Relaxed structures from a DFT study of interstitial H near the interface of Al2O3 on cation-terminated In0.5Ga0.5As(001)

They can include metastable forms and reference structures, such as a clean host or a free molecule. Learned potentials proposed many of the starting structures, and made any amorphous part.

A periodic cell (Al58As48Ga28H3In28O98, net moment 1 μB), relaxed in r2SCAN:
263
Lattice="11.849 0 0 0 11.7451 0 0.4268 0.5867 31.418" pbc="T T T"
In 6.543 5.628 0.012
In 0.473 0.117 0.051
Ga 9.112 3.137 0.098
O 7.885 10.596 0.129
Ga 2.676 3.306 0.234
In 11.446 6.607 0.268
In 6.144 0.068 0.449
Ga 8.987 9.279 0.844
Ga 2.925 9.176 0.857
As 4.399 4.741 1.505
As 7.664 1.813 1.653
As 10.275 4.716 1.658
As 7.551 7.468 1.741
As 1.698 1.666 1.823
As 1.565 7.47 1.823
As 10.563 10.783 1.878
As 4.441 10.636 2.006
In 0.068 3.22 3.113
In 5.939 3.272 3.069
Ga 9.037 0.368 3.218
Ga 3.123 6.082 3.176
Ga 8.902 6.078 3.24
In 6.018 8.964 3.276
In 0.098 9.117 3.307
Ga 3.023 0.351 3.394
As 1.708 4.639 4.623
As 7.654 10.544 4.615
As 4.48 1.804 4.712
As 10.326 1.842 4.703
As 7.539 4.63 4.684
As 4.35 7.59 4.717
As 10.314 7.578 4.669
As 1.703 10.545 4.786
In 6.056 0.248 6.128
In 0.113 6.128 6.111
Ga 8.974 9.081 6.131
In 11.902 0.31 6.155
Ga 3.056 3.224 6.153
Ga 8.94 3.228 6.18
In 5.991 6.136 6.161
Ga 3.043 9.073 6.219
As 7.612 1.728 7.637
As 1.684 1.758 7.607
As 4.403 4.676 7.633
As 10.338 4.69 7.602
As 1.663 7.602 7.637
As 7.59 7.634 7.6
As 4.441 10.546 7.615
As 10.322 10.551 7.609
Ga 3.049 0.268 9.055
Ga 8.979 0.264 9.112
In 6.006 3.204 9.107
In 11.925 3.215 9.097
Ga 3.036 6.134 9.092
Ga 8.974 6.167 9.061
In 6.006 9.079 9.124
In 11.893 9.069 9.104
As 4.412 1.702 10.525
As 1.666 4.699 10.542
As 7.618 4.708 10.531
As 1.652 10.576 10.511
As 10.344 1.734 10.575
As 4.407 7.584 10.563
As 10.318 7.579 10.568
As 7.618 10.539 10.577
In 6.047 0.305 12.047
Ga 3.056 3.201 11.972
Ga 8.982 3.253 12.024
Ga 3.008 9.092 11.955
In 11.941 0.267 12.084
In 11.951 6.141 12.116
In 6.061 6.175 12.074
Ga 8.958 9.037 12.051
As 4.488 4.589 13.411
As 4.41 10.507 13.37
As 1.66 1.826 13.482
As 7.627 1.824 13.489
H 1.524 4.76 13.518
As 1.629 7.758 13.495
As 10.312 10.499 13.496
As 10.329 4.655 13.56
As 7.635 7.615 13.601
Ga 2.533 5.646 14.431
Ga 3.065 12.014 14.756
Ga 8.974 0.293 14.896
In 5.903 9.082 14.989
In 6.004 3.221 15.05
In 11.923 3.227 15.143
Ga 8.987 6.069 15.093
In 11.815 9.042 15.097
As 1.641 10.705 16.246
As 4.506 1.482 16.32
As 4.371 7.435 16.29
As 7.437 10.757 16.286
As 10.347 1.573 16.495
As 1.759 4.7 16.545
As 7.618 4.598 16.589
As 10.387 7.458 16.672
Ga 2.975 9.025 17.424
Ga 8.767 9.136 17.504
Ga 3.086 2.907 17.642
In 6.315 6.561 17.78
In 0.429 0.502 18.019
Ga 8.877 2.841 18.003
O 1.536 8.034 18.159
In 6.102 0.401 18.284
In 0.508 6.227 18.33
O 7.424 8.182 18.422
O 1.641 2.122 18.6
O 7.86 1.513 18.93
O 4.357 3.346 18.945
H 9.678 3.702 19.016
O 2.856 10.038 19.096
O 8.778 10.207 19.116
O 3.378 6.033 19.517
O 4.36 0.721 19.599
Al 1.389 9.03 19.584
O 5.767 10.281 19.685
O 0.755 4.64 19.772
Al 4.604 4.861 19.779
O 6.081 5.869 19.784
Al 7.262 9.328 19.775
O 11.534 9.358 19.845
O 11.688 11.784 19.957
Al 1.18 2.971 20.075
Al 10.222 10.663 20.127
Al 4.077 10.807 20.15
O 11.802 6.966 20.475
Al 4.406 2.267 20.574
Al 8.044 1.493 20.748
O 11.495 2.52 20.823
O 6.305 2.22 20.906
Al 3.124 6.832 20.998
O 2.284 8.336 20.95
O 9.608 0.511 21.121
O 2.631 2.946 21.091
O 7.223 8.237 21.209
Al 0.49 5.527 21.255
Al 11.038 8.358 21.337
O 4.788 4.046 21.37
Al 6.228 6.736 21.353
O 9.617 9.558 21.407
O 8.598 3.115 21.503
Al 11.457 0.864 21.635
O 3.23 10.631 21.805
Al 10.327 3.301 21.944
Al 6.74 3.71 21.909
O 7.378 11.941 21.922
O 2.155 5.68 22.002
O 4.58 6.948 21.987
O 4.337 1.217 22.171
O 10.993 4.921 22.241
O 1.283 0.935 22.387
Al 3.105 4.094 22.433
O 6.959 5.461 22.357
O 9.93 7.411 22.477
Al 8.527 8.57 22.498
O 0.368 9.064 22.529
Al 2.187 9.262 22.471
Al 6.019 1.109 22.605
Al 9.011 11.509 22.807
Al 2.909 12.121 22.816
O 10.894 11.456 23.036
O 11.044 2.328 23.25
O 6.551 2.717 23.362
Al 10.312 6.044 23.491
O 1.641 3.756 23.607
O 2.913 8.111 23.637
O 4.194 4.76 23.696
O 8.584 9.98 23.673
Al 1.077 2.07 23.791
Al 3.841 6.57 23.796
O 7.639 7.702 23.839
Al 11.837 10.236 23.82
O 8.863 1.183 23.953
Al 7.3 6.003 24.045
O 1.821 10.343 24.074
O 8.981 5.189 24.241
O 6.195 0.476 24.375
O 2.831 1.295 24.358
O 11.788 6.37 24.441
Al 7.356 1.793 24.605
Al 1.219 5.116 24.726
O 5.316 6.816 24.731
Al 10.346 1.682 24.894
Al 8.207 8.95 25.098
Al 2.432 8.99 25.099
O 12.124 1.457 25.234
Al 5.071 4.654 25.239
O 11.05 9.561 25.24
O 6.831 4.793 25.25
O 2.666 5.947 25.255
O 6.382 9.552 25.392
O 9.505 7.572 25.558
Al 8.566 4.147 25.706
Al 11.434 7.775 25.705
O 10.265 3.36 25.779
Al 6.103 11.233 25.846
Al 3.724 1.466 25.881
Al 5.426 8.165 25.89
O 4.66 3.029 25.964
O 7.855 2.528 26.077
O 1.275 8.319 26.217
O 3.759 8.761 26.219
O 9.779 0.5 26.27
O 1.066 4.308 26.308
O 4.599 11.805 26.541
O 8.618 9.704 26.698
Al 10.313 10.509 26.698
Al 0.77 1.051 26.841
O 4.566 5.361 26.905
Al 2.652 5.109 27.018
O 2.425 1.493 27.123
Al 11.448 3.668 27.085
O 11.17 6.567 27.051
Al 9.406 6.65 27.055
O 6.597 7.476 27.082
O 12.125 11.177 27.064
O 6.972 12.052 27.201
O 8.756 5.038 27.257
Al 8.487 1.272 27.361
Al 2.627 8.097 27.597
Al 4.89 3.663 27.734
O 11.578 2.073 27.87
O 1.948 6.453 27.985
Al 7.653 8.836 28.033
Al 5.628 6.332 28.125
O 3.136 3.813 28.21
O 10.844 9.452 28.212
Al 5.438 12.102 28.349
Al 12.137 6.206 28.447
O 4.191 7.56 28.41
O 6.08 9.713 28.446
O 4.944 2.091 28.468
O 8.849 2.657 28.543
O 6.302 4.611 28.475
O 8.886 7.461 28.466
Al 12.231 10.419 28.622
Al 8.047 4.212 28.718
O 11.772 4.496 28.685
O 1.979 9.525 28.691
Al 3.11 1.957 28.756
O 9.252 12.04 28.813
O 3.735 11.903 29.147
Al 10.56 1.425 29.218
Al 5.214 8.566 29.432
Al 10.012 8.473 29.459
O 8.455 9.495 29.524
O 6.208 7.114 29.745
O 11.456 7.183 29.678
O 11.759 11.778 29.717
Al 3.043 10.475 29.761
Al 8.09 11.154 29.784
O 6.537 12.029 29.828
O 1.745 2.134 29.916
Al 0.657 3.535 30.015
O 8.348 4.745 30.433
O 10.91 2.679 30.571
O 4.197 9.382 30.587
H 4.148 3.244 30.689
O 1.505 4.649 31.068
O 10.474 8.81 31.181
O 2.151 10.781 31.246

A periodic cell (Al58As48Ga28H3In28O98, charge -1), relaxed in r2SCAN:
263
Lattice="11.849 0 0 0 11.7451 0 0.4268 0.5867 31.418" pbc="T T T"
In 6.531 5.638 0.023
In 0.476 0.108 0.078
Ga 9.099 3.135 0.097
O 7.897 10.604 0.127
Ga 2.674 3.319 0.24
In 11.435 6.606 0.273
In 6.147 0.065 0.457
Ga 2.924 9.166 0.864
Ga 8.99 9.281 0.854
As 4.381 4.754 1.499
As 7.661 1.816 1.653
As 10.267 4.71 1.655
As 7.542 7.481 1.738
As 1.695 1.679 1.824
As 1.556 7.465 1.824
As 10.564 10.78 1.888
As 4.438 10.631 2.002
In 0.059 3.221 3.133
In 5.928 3.283 3.059
Ga 9.041 0.375 3.229
Ga 3.103 6.077 3.195
Ga 8.889 6.081 3.234
In 6.016 8.971 3.293
In 0.103 9.116 3.323
Ga 3.02 0.35 3.391
As 1.697 4.635 4.644
As 7.657 10.55 4.623
As 4.482 1.803 4.696
As 10.32 1.845 4.721
As 7.521 4.638 4.666
As 4.343 7.591 4.718
As 10.31 7.572 4.66
As 1.698 10.56 4.787
In 6.058 0.266 6.131
In 11.913 6.101 6.134
Ga 8.986 9.079 6.127
In 11.916 0.337 6.187
Ga 3.044 3.184 6.156
Ga 8.928 3.254 6.178
In 5.987 6.135 6.159
Ga 3.037 9.085 6.21
As 7.611 1.742 7.643
As 10.339 4.636 7.641
As 4.394 4.664 7.619
As 1.651 7.604 7.609
As 7.598 7.634 7.593
As 4.441 10.559 7.611
As 10.328 10.553 7.612
As 1.669 1.785 7.655
Ga 3.04 0.276 9.042
Ga 8.973 6.141 9.026
Ga 3.103 6.212 9.043
Ga 9.007 0.295 9.11
In 6.001 3.215 9.108
In 6.055 9.132 9.094
In 11.914 9.078 9.094
In 0.28 3.446 9.271
As 10.396 1.778 10.516
As 7.624 4.702 10.545
As 4.483 7.646 10.536
As 10.306 7.592 10.549
As 1.667 10.566 10.534
As 4.411 1.711 10.551
As 7.647 10.563 10.584
As 1.993 5.035 10.913
H 2.914 5.933 11.868
In 6.053 0.297 12.026
In 11.906 0.27 12.032
Ga 8.998 3.2 11.973
Ga 8.954 9.04 12.025
Ga 3.019 9.054 11.95
Ga 3.1 3.163 12.064
In 6.048 6.162 12.056
In 11.851 6.208 12.149
As 4.4 10.508 13.364
As 1.651 1.784 13.49
As 7.637 1.812 13.487
As 4.47 4.656 13.524
As 10.324 10.482 13.489
As 10.328 4.621 13.559
As 7.663 7.581 13.584
As 1.68 7.679 13.568
Ga 3.079 12.008 14.758
Ga 9.002 0.292 14.871
Ga 3.068 6.129 14.921
In 5.997 9.138 14.89
In 6.018 3.205 15.035
In 11.948 3.222 15.092
Ga 9.018 6.064 15.078
In 11.827 9.019 15.072
As 1.621 10.714 16.235
As 4.511 1.479 16.331
As 7.472 10.771 16.3
As 4.508 7.568 16.385
As 10.378 1.585 16.487
As 1.782 4.719 16.482
As 7.677 4.545 16.572
As 10.391 7.45 16.681
Ga 2.913 9.058 17.414
Ga 8.77 9.124 17.495
Ga 3.083 2.92 17.619
In 6.428 6.456 17.793
In 0.431 0.502 18.018
Ga 8.905 2.817 18.009
O 1.544 8.003 18.163
In 6.094 0.404 18.266
In 0.488 6.197 18.285
O 7.395 8.173 18.396
O 1.635 2.137 18.585
O 7.866 1.5 18.929
O 4.35 3.341 18.944
H 9.691 3.672 19.04
O 2.831 10.027 19.1
O 8.766 10.179 19.125
O 3.395 6.033 19.512
O 4.351 0.71 19.605
Al 1.373 8.992 19.591
O 5.744 10.257 19.679
O 0.75 4.642 19.762
Al 4.604 4.849 19.781
O 6.094 5.841 19.796
Al 7.24 9.311 19.757
O 11.523 9.351 19.84
O 11.683 11.777 19.957
Al 1.177 2.973 20.065
Al 10.215 10.656 20.123
Al 4.063 10.796 20.144
O 11.813 6.977 20.48
Al 4.398 2.258 20.568
Al 8.04 1.486 20.744
O 11.498 2.515 20.823
O 6.301 2.215 20.9
Al 3.127 6.824 20.994
O 2.289 8.328 20.955
O 9.605 0.507 21.117
O 2.624 2.941 21.087
Al 0.489 5.528 21.246
O 7.225 8.224 21.197
Al 11.034 8.356 21.34
O 4.782 4.037 21.373
Al 6.228 6.727 21.359
O 9.621 9.562 21.419
O 8.594 3.109 21.502
Al 11.456 0.856 21.627
O 3.225 10.628 21.807
Al 10.325 3.295 21.94
Al 6.736 3.702 21.906
O 7.373 11.934 21.916
O 2.155 5.672 21.994
O 4.58 6.942 21.987
O 4.332 1.217 22.173
O 10.989 4.919 22.231
O 1.279 0.93 22.387
Al 3.101 4.087 22.431
O 6.957 5.451 22.36
O 9.922 7.405 22.472
Al 8.522 8.567 22.494
O 0.366 9.062 22.528
Al 2.185 9.259 22.472
Al 6.014 1.101 22.6
Al 9.01 11.499 22.8
Al 2.905 12.118 22.816
O 10.893 11.454 23.033
O 11.04 2.33 23.251
O 6.548 2.708 23.357
Al 10.307 6.038 23.485
O 1.635 3.752 23.605
O 2.909 8.107 23.637
O 4.188 4.755 23.696
O 8.576 9.975 23.671
Al 1.069 2.065 23.79
Al 3.834 6.565 23.799
O 7.631 7.696 23.831
Al 11.834 10.234 23.82
O 8.863 1.173 23.945
Al 7.297 5.998 24.046
O 1.817 10.339 24.076
O 8.978 5.184 24.24
O 6.195 0.465 24.369
O 2.825 1.292 24.358
O 11.78 6.365 24.438
Al 7.357 1.781 24.596
Al 1.209 5.11 24.725
O 5.309 6.815 24.729
Al 10.339 1.678 24.895
Al 8.198 8.945 25.095
Al 2.425 8.985 25.1
O 12.118 1.449 25.231
Al 5.066 4.649 25.24
O 6.825 4.79 25.248
O 2.655 5.945 25.249
O 11.043 9.557 25.236
O 6.374 9.547 25.386
O 9.496 7.568 25.555
Al 8.56 4.143 25.709
Al 11.425 7.771 25.705
O 10.261 3.357 25.781
Al 6.101 11.228 25.846
Al 3.72 1.461 25.882
Al 5.418 8.162 25.891
O 4.655 3.023 25.961
O 7.853 2.522 26.062
O 1.267 8.314 26.215
O 3.75 8.756 26.22
O 9.771 0.497 26.268
O 1.059 4.3 26.305
O 4.595 11.799 26.534
O 8.609 9.702 26.692
Al 10.305 10.506 26.698
Al 0.766 1.044 26.839
O 4.555 5.358 26.899
Al 2.643 5.103 27.017
O 11.162 6.561 27.049
O 2.42 1.487 27.121
Al 11.442 3.66 27.088
Al 9.397 6.65 27.056
O 6.59 7.471 27.077
O 12.121 11.17 27.062
O 6.97 12.05 27.198
O 8.742 5.041 27.254
Al 8.481 1.278 27.366
Al 2.62 8.091 27.6
Al 4.88 3.659 27.734
O 11.568 2.06 27.865
O 1.937 6.447 27.981
Al 7.642 8.837 28.031
Al 5.619 6.331 28.126
O 3.128 3.807 28.203
O 10.836 9.448 28.206
O 4.183 7.552 28.408
O 6.061 9.708 28.427
Al 5.437 12.095 28.353
O 4.936 2.084 28.462
O 8.799 2.663 28.532
O 6.284 4.613 28.473
Al 12.127 6.199 28.45
O 8.877 7.465 28.463
Al 12.23 10.406 28.619
Al 8.028 4.219 28.723
O 11.765 4.488 28.683
O 1.978 9.518 28.689
Al 3.103 1.95 28.76
O 9.261 12.048 28.814
O 3.731 11.895 29.142
Al 10.595 1.391 29.233
Al 5.207 8.563 29.428
Al 10.002 8.474 29.459
O 8.446 9.504 29.512
O 6.208 7.117 29.737
O 11.445 7.183 29.674
O 11.773 11.759 29.721
Al 3.039 10.47 29.766
Al 8.098 11.163 29.79
O 6.537 12.02 29.826
O 1.73 2.123 29.905
Al 0.65 3.529 30.02
O 8.338 4.753 30.43
O 10.904 2.669 30.561
O 4.194 9.376 30.583
H 4.125 3.242 30.678
O 1.502 4.654 31.051
O 10.467 8.816 31.174
O 2.15 10.774 31.248

A periodic cell (Al58As48Ga28H3In28O98, charge +1), relaxed in r2SCAN:
263
Lattice="11.849 0 0 0 11.7451 0 0.4268 0.5867 31.418" pbc="T T T"
In 0.476 0.113 0.046
In 6.543 5.625 0.01
Ga 9.113 3.134 0.096
O 7.891 10.596 0.128
Ga 2.671 3.311 0.228
In 11.448 6.603 0.266
In 6.148 0.065 0.446
Ga 8.992 9.278 0.842
Ga 2.928 9.174 0.855
As 4.397 4.745 1.507
As 7.663 1.813 1.652
As 10.272 4.715 1.659
As 7.55 7.469 1.737
As 1.696 1.668 1.818
As 1.564 7.47 1.821
As 10.565 10.786 1.878
As 4.441 10.638 2.002
In 0.068 3.223 3.104
In 5.939 3.273 3.06
Ga 9.036 0.372 3.211
Ga 3.122 6.089 3.172
Ga 8.897 6.078 3.232
In 6.021 8.969 3.266
In 0.101 9.119 3.298
Ga 3.026 0.358 3.383
As 1.707 4.641 4.622
As 7.654 10.548 4.615
As 4.48 1.81 4.711
As 10.323 1.85 4.702
As 7.534 4.633 4.684
As 4.347 7.606 4.715
As 10.312 7.581 4.662
As 1.703 10.554 4.778
In 6.056 0.255 6.116
In 11.899 0.313 6.133
Ga 3.056 3.23 6.139
In 0.108 6.129 6.09
In 5.975 6.139 6.138
Ga 8.979 9.084 6.11
Ga 8.934 3.233 6.168
Ga 3.053 9.101 6.207
As 7.606 1.736 7.638
As 1.692 1.75 7.601
As 4.395 4.684 7.638
As 10.337 4.695 7.603
As 1.668 7.61 7.613
As 7.577 7.642 7.578
As 4.439 10.575 7.632
As 10.321 10.559 7.603
Ga 8.936 6.168 9.011
Ga 3.058 0.3 9.073
Ga 8.975 0.269 9.086
In 6.004 3.216 9.09
In 11.92 3.185 9.054
Ga 3.042 6.174 9.06
In 6.013 9.095 9.095
In 11.94 9.108 9.052
As 1.679 4.693 10.525
As 7.62 4.71 10.538
As 10.266 7.67 10.495
As 1.668 10.581 10.534
As 10.342 1.728 10.571
As 4.398 1.772 10.57
As 4.432 7.579 10.555
As 7.609 10.558 10.569
In 11.579 5.865 11.761
Ga 3.083 9.114 11.912
In 6.047 0.333 12.016
Ga 3.026 3.245 12.023
Ga 8.951 3.209 11.999
Ga 8.928 9.075 12.047
In 11.939 0.272 12.066
In 6.053 6.153 12.068
H 1.21 6.708 12.901
As 4.42 10.539 13.37
As 1.655 1.83 13.487
As 7.619 1.815 13.503
As 4.423 4.68 13.498
As 10.319 10.502 13.491
As 10.302 4.599 13.601
As 7.644 7.604 13.579
As 1.873 7.824 13.714
Ga 3.083 0.297 14.754
Ga 9.007 0.313 14.897
In 6.01 9.171 14.915
In 5.969 3.206 15.025
Ga 3.174 6.138 15.042
In 11.97 3.227 15.132
Ga 8.999 6.109 15.086
In 11.758 9.033 15.118
As 1.622 10.718 16.209
As 4.508 1.477 16.344
As 7.481 10.797 16.317
As 10.39 1.596 16.503
As 7.658 4.553 16.534
As 1.795 4.739 16.508
As 4.566 7.609 16.452
As 10.386 7.439 16.71
Ga 2.922 9.085 17.43
Ga 8.778 9.146 17.514
Ga 3.088 2.92 17.642
In 6.477 6.454 17.836
In 0.442 0.493 18.04
Ga 8.902 2.832 18.019
O 1.539 8.039 18.15
In 6.105 0.413 18.308
In 0.549 6.207 18.35
O 7.417 8.188 18.411
O 1.632 2.141 18.583
O 7.877 1.512 18.93
O 4.361 3.352 18.94
H 9.668 3.735 19.018
O 2.831 10.057 19.093
O 8.77 10.206 19.123
O 3.38 6.037 19.511
O 4.352 0.723 19.595
Al 1.374 9.017 19.597
O 5.755 10.278 19.671
O 0.756 4.633 19.779
Al 4.596 4.857 19.793
O 6.089 5.847 19.805
Al 7.254 9.327 19.779
O 11.519 9.351 19.83
O 11.693 11.778 19.965
Al 1.178 2.963 20.081
Al 10.219 10.665 20.139
Al 4.067 10.811 20.155
O 11.825 6.968 20.469
Al 4.407 2.263 20.584
Al 8.046 1.489 20.757
O 11.489 2.516 20.816
O 6.306 2.218 20.896
O 2.296 8.337 20.944
Al 3.125 6.828 21.003
O 9.608 0.505 21.12
O 2.632 2.939 21.087
O 7.222 8.23 21.203
Al 0.49 5.523 21.266
Al 11.034 8.352 21.336
O 4.782 4.036 21.375
Al 6.23 6.731 21.376
O 9.615 9.55 21.406
O 8.598 3.111 21.501
Al 11.454 0.868 21.654
O 3.229 10.626 21.801
Al 10.325 3.299 21.947
Al 6.742 3.701 21.915
O 7.375 11.932 21.915
O 2.157 5.672 21.997
O 4.58 6.938 21.987
O 4.339 1.202 22.169
O 10.988 4.92 22.242
O 1.286 0.932 22.388
Al 3.101 4.087 22.441
O 6.957 5.449 22.365
O 9.93 7.401 22.467
Al 8.528 8.562 22.5
O 0.371 9.062 22.516
Al 2.19 9.257 22.473
Al 6.017 1.091 22.615
Al 9.009 11.501 22.813
Al 2.908 12.11 22.823
O 10.892 11.445 23.033
O 11.045 2.31 23.238
O 6.549 2.701 23.361
Al 10.305 6.043 23.5
O 1.635 3.752 23.605
O 2.913 8.103 23.633
O 4.193 4.751 23.7
O 8.583 9.972 23.672
Al 1.084 2.062 23.798
Al 3.839 6.561 23.813
O 7.639 7.693 23.831
Al 11.838 10.228 23.819
O 8.861 1.178 23.949
Al 7.29 5.998 24.057
O 1.825 10.338 24.066
O 8.975 5.182 24.241
O 6.198 0.461 24.376
O 2.832 1.292 24.359
O 11.788 6.367 24.437
Al 7.355 1.782 24.611
Al 1.215 5.112 24.73
O 5.326 6.812 24.726
Al 10.344 1.674 24.897
Al 8.206 8.941 25.098
Al 2.435 8.984 25.099
O 12.123 1.448 25.233
Al 5.072 4.63 25.243
O 11.051 9.553 25.235
O 6.829 4.778 25.253
O 2.664 5.945 25.252
O 6.385 9.542 25.389
O 9.504 7.56 25.55
Al 8.567 4.139 25.708
Al 11.436 7.77 25.706
O 10.268 3.354 25.772
Al 3.722 1.453 25.887
Al 5.428 8.157 25.893
Al 6.103 11.22 25.85
O 4.662 3.011 25.967
O 7.858 2.519 26.079
O 1.277 8.314 26.214
O 3.761 8.752 26.216
O 9.776 0.492 26.266
O 1.068 4.301 26.308
O 4.596 11.791 26.54
O 8.619 9.695 26.697
Al 10.312 10.501 26.699
Al 0.766 1.043 26.843
O 4.565 5.349 26.901
Al 2.652 5.101 27.022
O 11.17 6.561 27.049
O 2.422 1.484 27.125
Al 11.448 3.662 27.084
Al 9.406 6.644 27.053
O 6.601 7.465 27.08
O 12.122 11.169 27.062
O 6.971 12.045 27.201
O 8.759 5.03 27.256
Al 8.486 1.262 27.363
Al 2.627 8.091 27.597
Al 4.89 3.653 27.738
O 11.576 2.067 27.869
O 1.947 6.447 27.984
Al 7.654 8.826 28.034
Al 5.629 6.323 28.124
O 3.136 3.804 28.211
O 10.843 9.444 28.212
Al 12.136 6.2 28.447
O 4.192 7.551 28.406
O 6.078 9.704 28.44
Al 5.437 12.092 28.351
O 4.942 2.081 28.471
O 8.85 2.65 28.545
O 6.302 4.602 28.474
O 8.887 7.453 28.465
Al 12.23 10.412 28.621
Al 8.048 4.205 28.719
O 11.771 4.49 28.683
O 1.979 9.517 28.69
Al 3.108 1.947 28.758
O 9.254 12.031 28.809
O 3.733 11.895 29.147
Al 10.557 1.421 29.218
Al 5.214 8.558 29.429
Al 10.012 8.466 29.459
O 8.454 9.486 29.527
O 6.209 7.107 29.742
O 11.453 7.175 29.678
O 11.76 11.774 29.715
Al 3.042 10.466 29.761
Al 8.092 11.146 29.784
O 6.538 12.018 29.828
O 1.746 2.132 29.92
Al 0.654 3.532 30.015
O 8.347 4.742 30.434
O 10.909 2.675 30.572
O 4.197 9.374 30.586
H 4.152 3.26 30.688
O 1.498 4.652 31.066
O 10.477 8.807 31.181
O 2.151 10.775 31.246
